wurtzite AlN, Os_Al center, charge 0, spin 1/2, about Cs symmetry, nucleus: N with 3 Al at 1.85 to 1.88 Å and 1 Os at 2.04 Å, 2.04 Å from the atom with the most spin, mean of 2 alike / r²SCAN on HSE06 geometries (remark: in a test radical the isotropic part was over 25% off the all-electron value) / ¹⁴N Fermi contact hyperfine constant 7.95 MHz / axial part b of the ¹⁴N hyperfine interaction (A∥ = a_iso + 2b) 4.41 MHz